{"compound": "clean molybdenum (110) surface", "system": "reaction [O]* + Mo(CO)6 → [O]Mo(CO)5* + CO at a full inhibitor layer of CF3COOH (bound by CF3COOH → C2OF3* + O* + ½ H2; 3.9 per nm²), supercell area 1.54 nm², p_gas = 10 Pa", "method": "transition-state theory on optB88-vdW//r2SCAN+rVV10", "remark": "not checked against measurements; with estimated vibrations", "log10 of the net rate per site in s⁻¹, ignoring competing reactions (150 °C)": -19.7, "log10 of the net rate per site in s⁻¹, ignoring competing reactions (250 °C)": -16.6, "log10 of the net rate per site in s⁻¹, ignoring competing reactions (350 °C)": -14.5}
{"compound": "Cu at the coincidence interface of Mo(110) with β-Si3N4(0001)", "system": "one solute atom per 1.05 nm², matched at 15:2 surface cells, rotated by 19.5°, Si3N4 strained by 3.6% and 1.5%", "method": "PBEsol", "remark": "the same calculation in r2SCAN missed its lab check; an idealized interface, with no sites tried inside the Si3N4; the fracture surfaces are metastable; includes a transfer of charge that parted faces wouldn't have", "Rice-Wang change in the work of separation per solute atom (negative if embrittling) (solute on the Si3N4 fracture surface) [eV]": -0.39}